Computed values

| compound | symmetry | system | theory | remark | result |
|---|---|---|---|---|---|
| ScAg2Mg | Fm-3m | - | PBE | - | density of states within about 0.4 eV of the Fermi level 0.644 states/eV per atom |
| InS (indium(II) sulfide) | - | isolated sheet, two layers, turned 180°, S over a hollow | r2SCAN | - | electron affinity 4.53 eV |
| LaPt2AlSi | P4/nmm | - | PBE | - | formation energy -1.10 eV/atom |
| AlVSe4 | P2/m | - | LDA | doubtful: it includes the strain energy of another functional's geometry | formation energy -0.62 eV/atom |
| Na2MgGeO4 | C2/m | - | PBEsol | doubtful | hole mass (harmonic mean over directions) 1.105 m_e |
| IrPt2Cu3 | P3m1 | - | SevenNet-0 (machine-learned potential) | - | volume 13.9 Å³/atom |
| ordered InSb0.75As0.25 | Cm | - | PBEsol | doubtful: it includes the strain energy of another functional's geometry | formation energy -0.07 eV/atom |
| ordered In0.25Ga0.25Al0.5P | R3m | 2 + 2 superlattice | SevenNet-l3i5 (machine-learned potential) | - | volume 22.0 Å³/atom |
| PbI2 (plumbous iodide) | - | isolated sheet, two layers, turned 180°, I over a deeper I | LDA | - | ionization energy 6.26 eV |
| ordered Mg0.5Cd0.5GeAs2 | I-4 | 1 + 1 superlattice | r2SCAN | - | formation energy -0.26 eV/atom |
| ordered ZrSn0.5Si0.5O4 | I-4m2 | - | PBE | - | formation energy -2.70 eV/atom |
| BiSbSeTe2 | - | isolated sheet, two layers, parallel, Te over Se | r2SCAN+D3(BJ) | - | binding energy of the two layers 0.313 J/m² |